Computed values

1. osmium dioxide (Pmn21): r²SCAN density 11.75 g/cm³, cohesive energy 5.56 eV/atom, states at Fermi level 0.248 per eV per atom; vs measured: OsO2 (P42/mnm): cohesive energy 5.47 eV per atom (heats of formation); OsO2 (tetragonal, P42/mnm): density 11.4 g/cm³ (298 K)
2. GdTcO4Br2 (I-4m2): r2SCAN+rVV10 density 4.44 g/cm³, energy above competing phases -60 meV/atom, cohesive energy 5.16 eV/atom
3. Ti2SnB (Cmcm): r²SCAN density 6.41 g/cm³, cohesive energy 5.19 eV/atom, states at Fermi level 0.668 per eV per atom
4. BaSr3Mn4O12 (P-6m2): PBEsol+DMFT at 600 K magnetic ions' share of the states at the poorer edge of the gap by DMFT, taken as 0 if there is no gap or a wide band sets it 61 %, mean lasting moment of the Mn atoms by DMFT 2.9 μB
5. K2AgMnCl6 (I4/m): r2SCAN+U largest atomic moment 4.18 μB, magnetisation 0.19 T, size of the spin polarisation at Fermi level 100 %, lead of parallel spins over the best other order 55 meV per magnetic atom
6. RbLuO2 (R-3m): r²SCAN density 7.42 g/cm³, energy above competing phases -104 meV/atom, cohesive energy 5.60 eV/atom; vs measured: density 7.6 g/cm³
7. La2Co2GeSi (P4mm): r²SCAN density 6.71 g/cm³, energy above competing phases 56 meV/atom, cohesive energy 4.92 eV/atom, states at Fermi level 0.37 per eV per atom
8. Ba2Lu2Be2O7 (R-3m): PBE magnetic moment 0.00 μB per atom